We ran B3LYP-D4/C-PCM with 12 explicit outer waters on Ca(C10H12N2O8)(H2O)2²⁻ (aq) (dodecahedral, singlet, ligand bound by 2 amine N and 4 carboxyl O; ligand, in any protonation state: ethylenediaminetetraacetate) and found that its mean bond length from Ca to the ligand's carboxyl O is 2.399 Å, its mean bond length from Ca to the ligand's amine N is 2.654 Å, its mean bond length from Ca to water is 2.513 Å, its number of hydrogen bonds donated to the outer waters is 4 and its number of hydrogen bonds accepted from the outer waters is 11.